First-principles data

Q: What does LDA on r²SCAN+rVV10 geometries give for Ce-for-Hf substitution at the (010)-plane 180° ferroelectric domain wall in o-phase (Pca2_1) Hf₀.₅Zr₀.₅O₂ (wall preserving the tetragonal pattern and polar-layer registry, alternating cation layers stacked along c, defect of charge 0 at (0, 0, 0) in the nonpolar parent cell, one per 53 Å² of wall, oxygen shifting only within its metal tetrahedron as the wall advances) (remark: not checked against measurements; the wall slides freely from some places)?
A: The overall activation energy for the domain wall to cross the defect, easier direction is 0.475 eV and the overall migration barrier of the domain wall past the defect in the harder direction is 0.497 eV.

Q: What does LDA on r²SCAN+rVV10 geometries give for Si-for-Hf substitution at the (010)-plane 180° ferroelectric domain wall in o-phase (Pca2_1) Hf₀.₅Zr₀.₅O₂ (tetragonal pattern not reversed, polar layers in register, cations ordered plane by plane alternating along c, biaxially strained -1% across the polar axis, charge 0, defect at (0, 0, 0) of the non-polar parent's unit cell, 53 Å² of wall per defect, wall moves with O kept in its cation tetrahedron) (remark: not checked against measurements; the wall slides freely from some places; an upper bound)?
A: The overall activation energy for the domain wall to cross the defect, easier direction is 0.932 eV and the overall migration barrier of the domain wall past the defect in the harder direction is 0.933 eV.